DFT results

monoclinic HfNbTi2O8 (space group Pm); PBEsol (remark: doubtful: it includes the strain energy of another functional's geometry); formation energy per atom: -3.09 eV per atom
W4Ag (space group Fmmm); PBE; V/N: 16.4 Å³ per atom
trigonal In3GaSe3S (space group P3m1), -2.4% (0001) biaxial strain; PBE+D3(BJ); computed minimum direct band gap: 0.915 eV
hexagonal ordered InSe0.5S0.5 (space group P-6m2), +2% (0001) biaxial strain; rev-vdW-DF2 (remark: doubtful: the gap is so narrow that the bands may be crossed or inverted); computed band gap: 0.04 eV
BiRuFe2O6 (space group R3); PBE; N(E) within ~0.2 eV of EF: 0.500 states/eV per atom; spin polarisation in the vicinity of the Fermi level: -90.92 %; maximum atom-resolved spin moment: 3.678 μ_B
trigonal ordered GaSe0.25S0.75 (space group P3m1); PBE+D3(BJ); formation energy per atom: -0.67 eV per atom
rhombohedral Pb3CdSSe3 (space group R3m); PET-OMAD-S (machine-learned potential); B0: 54 GPa
orthorhombic SnPbHf2O6 (space group Amm2), -1% (010) biaxial strain; LDA; conduction-band effective mass: 0.33 mₑ